First-principles data

At the DFT (r2SCAN) level, an H interstitial defect near the Al<sub>2</sub>O<sub>3</sub>–GaN(0001) interface (2.0 Å into the amorphous Al2O3 from interface 2, the N face, (000-1), of GaN against Al2O3, bonded to 1 O at charge +1, bonded to 2 Al at charge -1) (remark: one site in one model; shallow levels aren't counted; its depth differs with its charge) shows a stable charge with the Fermi level at the VBM of GaN of 1 e and a stable charge with the Fermi level at the CBM of GaN of -1 e.

According to TASK, V_N defect in the interface region of SiO<sub>2</sub> on GaN(1-100) (4.4 Å into the GaN from interface 2, at a site bonded to 4 Ga) (remark: one site in one model; shallow levels aren't counted) has a stable charge with the Fermi level at the VBM of GaN of 1 e and a stable charge with the Fermi level at the CBM of GaN of -1 e.

According to DFT (r2SCAN), an N vacancy near the interface of Si<sub>3</sub>N<sub>4</sub> on the polar faces of GaN (3.4 Å into the amorphous Si3N4 from interface 1, the Ga face, (0001), of GaN against Si3N4, at a site bonded to 3 Si) (remark: one site in one model; shallow levels aren't counted) has a stable charge with the Fermi level at the VBM of GaN of 1 e and a stable charge with the Fermi level at the CBM of GaN of 0.00 e.